Calculations on Ia-3 Y2O3(110) on Fm-3m Rb2TeCl6(110) with r²SCAN+rVV10 yield a separation work of 0.38 J m⁻², a shortest interatomic distance across the interface of 2.68 angstrom and an interface dipole of -0.65 eV.
Calculations on tetragonal CaMoO₄(001) grown on orthorhombic GeS(001) with r²SCAN+rVV10 yield a separation work of 0.28 J m⁻², a shortest interatomic distance across the interface of 2.93 angstrom and an interface dipole of 0.32 eV.
Calculations on Pnma IrGe(011) on P4/mmm TiAl(101) with r²SCAN+rVV10 yield a separation work of 3.37 J m⁻², a shortest interatomic distance across the interface of 2.41 angstrom and a contact potential difference V_CPD of 0.44 eV.
Calculations on hexagonal Ti₂AlN(0001) grown on hexagonal YSi₂(11-20) with r²SCAN+rVV10 yield a separation work of 3.25 J m⁻², a shortest interatomic distance across the interface of 2.49 angstrom and a contact potential difference V_CPD of 1.11 eV.